* c-Si, complex formed by a substitutional Au atom and a substitutional Sb atom, spin state with total moment 2 μB for defect charge 0 and 1 μB for defect charge -1: HSE06 (remark: the spin is unsure; from an extrapolated curve; such barriers missed their lab check, and real ones can be far lower) classical activation energy for electron capture at charge 0, from the CC diagram 0.09 eV, hole capture barrier Eb (classical, CCD, initial charge state q = -1) 0.54 eV